Calculated properties

crystal  space group  system  theory  remark  vertical photoionisation energy for electron release from charge state -3 [eV]  classical (Franck-Condon) emission energy for radiative hole capture at charge -3 [eV]
hafnium oxide  Pca2_1, orthorhombic  substitutional Ta on the Hf site, spin state with total moment 1 μB for defect charge -2 and 0 μB for defect charge -3, metastable form of the defect at charge -3  HSE  one charge is never the lowest (negative U); such energies were too low in their lab check  2.02  4.07